{"formula": "PbSiO4", "sg": "I-4", "xc": "rSCAN", "theoretical smallest direct gap [eV]": 2.641}
{"formula": "Mg4PdCu", "sg": "I422", "xc": "HSE06", "lowest optical phonon at the zone centre (negative if imaginary) [cm⁻¹]": 125.3}
{"formula": "Ti-Ta-Au compound Ti5TaAu2", "sg": "P-4m2, no. 115", "xc": "PET-OMat-S (machine-learned potential)", "bulk modulus [GPa]": 147}
{"formula": "beta-gallium sesquiselenide", "case": "(010) biaxial strain, ε = +1.5%", "xc": "DD-RSH-CAM", "theoretical smallest direct gap [eV]": 2.352, "measured": "unstrained Ga2Se3 (β, Cc): band gap = 1.98 eV (300 K, electrical)"}
{"formula": "rhombohedral cesium tribromogermanate", "xc": "r2SCAN", "theoretical band gap [eV]": 1.50}
{"formula": "SbTeS", "sg": "C2/m, no. 12", "xc": "PBEsol", "mean electron effective mass [electron masses]": 0.27}
{"formula": "HfTeSe", "sg": "C2/m, no. 12", "xc": "optB88-vdW", "lowest optical phonon at the zone centre (negative if imaginary) [cm⁻¹]": 54.69}
{"formula": "PbHg3Te4 (lead mercury telluride)", "sg": "P-43m, no. 215", "xc": "PBEsol", "remark": "without LO-TO splitting", "highest zone-center phonon frequency [cm⁻¹]": 120}